Formula  System  Theory  Remark  Result
gaseous ZrCl3I  name: trichloroiodozirconium  ωB97X-D3(BJ)  -  Zr-Cl distance (center to ligand) 2.310 Å; Zr-I distance 2.646 Å; smallest Cl-Zr-Cl angle 109 degrees; largest Cl-Zr-Cl angle 110 degrees; smallest Cl-Zr-I angle 109 degrees; largest Cl-Zr-I angle 110 degrees
gaseous ZrCl3  -  PBE0-D3(BJ)  -  Zr-Cl distance (centre to ligand) 2.327 Å; intrinsic atomic orbital charge on the central Zr 1.07 e; Bader charge on the central Zr 1.92 e
gaseous ZrClBr  name: bromochlorozirconium  ωB97X-D3(BJ)  -  Zr-Cl distance 2.351 Å; Zr-Br distance 2.499 Å; Br-Zr-Cl angle 148 degrees
gaseous ZrCl2I⁻  triplet, anion of: dichloroiodozirconium  ωB97X-D3(BJ)  a ground state's spin is unsure  Zr-Cl distance (center to ligand) 2.429 Å; Zr-I distance 2.797 Å; Cl-Zr-Cl angle 132 degrees; Cl-Zr-I angle 114 degrees
gaseous ZrCl2(NH2)2  -  PBE0-D3(BJ)  -  Zr-Cl distance (centre to ligand) 2.363 Å; Zr-N distance (centre to ligand) 2.008 Å; intrinsic atomic orbital charge on the central Zr 1.40 e; Bader charge on the central Zr 2.43 e
gaseous ZrCl3(OSiMe3)  name: trichloro(trimethylsiloxo)zirconium  ωB97X-D3(BJ)  -  Zr-Cl distance (center to ligand) 2.339 Å; Zr-O distance 1.873 Å; Cl-Zr-Cl angle 111 degrees; Cl-Zr-O angle 108 degrees
gaseous ZrCl2(OMe)2⁺  doublet, cation of: dichlorodimethoxozirconium  ωB97X-D3(BJ)  -  Zr-Cl distance (center to ligand) 2.301 Å; shortest Zr-O distance (center to ligand) 1.845 Å; longest Zr-O distance (center to ligand) 2.185 Å; Cl-Zr-Cl angle 115 degrees; smallest Cl-Zr-O angle 102 degrees; largest Cl-Zr-O angle 114 degrees
gaseous ZrCl(OEt)  name: chloro(ethoxo)zirconium  ωB97X-D3(BJ)  a ground state's spin is unsure  Zr-Cl distance 2.384 Å; Zr-O distance 1.909 Å; Cl-Zr-O angle 142 degrees
gaseous ZrClI  name: chloroiodozirconium  ωB97X-D3(BJ)  -  Zr-Cl distance 2.351 Å; Zr-I distance 2.681 Å; Cl-Zr-I angle 149 degrees
gaseous ZrClBr3  name: tribromochlorozirconium  ωB97X-D3(BJ)  -  Zr-Cl distance 2.307 Å; Zr-Br distance (center to ligand) 2.453 Å; smallest Br-Zr-Br angle 109 degrees; largest Br-Zr-Br angle 110 degrees; smallest Br-Zr-Cl angle 109 degrees; largest Br-Zr-Cl angle 110 degrees
gaseous ZrCl2(OH)⁺  singlet, cation of: dichloro(hydroxo)zirconium  ωB97X-D3(BJ)  -  Zr-Cl distance (center to ligand) 2.266 Å; Zr-O distance 1.843 Å; Cl-Zr-Cl angle 111 degrees; Cl-Zr-O angle 111 degrees